{"formula": "Sr₂Pt₄Zn₃Sb", "sg": "P4̄m2, no. 115", "xc": "r2SCAN", "colour parameter L*": 82, "CIELAB a*": 0.00, "colour coordinate b*": 7, "CIELAB chroma C*": 7}
{"formula": "β-TiFeH", "sg": "Pmma, no. 51", "xc": "r2SCAN", "imaginary dielectric function ε2 (interband only) at 0.5 eV": 28, "imaginary dielectric function ε2 (interband only) at 0.75 eV": 39, "imaginary dielectric function ε2 (interband only) at 1 eV": 35, "imaginary dielectric function ε2 (interband only) at 1.25 eV": 23, "imaginary dielectric function ε2 (interband only) at 1.5 eV": 18, "imaginary dielectric function ε2 (interband only) at 2 eV": 16}